Calculated properties

Formula & System & Functional & Remark & Result \\
\hline
α-cristobalite SiO2(101) surface with 4.9 single silanol groups per nm² & C atom (in a molecule with no bond to the surface; bonded to 3 H and O; one of 3 alike) of intact adsorbed Si(nPr)(OMe)3, at a coverage of 0.61/nm² & r2SCAN ΔSCF on r2SCAN+rVV10 geometries & not checked against measurements & core-level C 1s binding-energy shift (relative to C bonded to 3 H and O in gaseous Si(nPr)(OMe)3, a mean over 3 such atoms) 0.30 eV; initial-state part of the C 1s shift (relative to C bonded to 3 H and O in gaseous Si(nPr)(OMe)3, a mean over 3 such atoms) 1.10 eV; final-state (screening) part of the C 1s shift (relative to C bonded to 3 H and O in gaseous Si(nPr)(OMe)3, a mean over 3 such atoms) -0.80 eV \\
bare, unpassivated amorphous HfO2 & C atom (in C2H3O2; bonded to 3 H and C) of reacted acetic acid (split into C2H3O2 (on Hf) and H (on O)), at a coverage of 0.84/nm² & HSE06 ΔSCF on r2SCAN+rVV10 geometries & not checked against measurements; one small patch, and a learned potential made the glass; other products may be lower & core-level C 1s binding-energy shift (relative to C bonded to 3 H and C in gaseous AcOH) -1.02 eV \\
monoclinic ZrO2(-111) hydroxylated to 4.5 bridged OH groups/nm² & C atom (bonded to 3 H and N; one of 4 alike) of intact adsorbed Hf(NEtMe)4, at a coverage of 0.75/nm² & HSE06 ΔSCF on r2SCAN+rVV10 geometries & not checked against measurements; at best metastable, as a reacted form is lower; a bond of the surface opens & core-level C 1s binding-energy shift (relative to C bonded to 3 H and N in gaseous Hf(NEtMe)4, a mean over 4 such atoms) -1.21 eV \\
SiO2/4H-SiC stack with (0001) and (000-1) interfaces & C atom (bonded to 1 H at 1.09 Å, 1 C at 1.70 Å and 2 Si at 1.86 to 1.87 Å; 3.8 Å from the defect's centre; 0.1 Å into the amorphous SiO2 from the interface at the Si face (0001) of 4H-SiC) at an O vacancy (charge +2; 2.7 Å into the amorphous SiO2 from the interface at the Si face (0001) of 4H-SiC) in a stack & HSE06 ΔSCF & atoms' shifts narrowly missed their lab check; one small model of the interface; includes this model's interface dipole; not converged with the cell's size & core-level C 1s binding-energy shift (relative to the mean line inside the 4H-SiC without the defect) 2.86 eV \\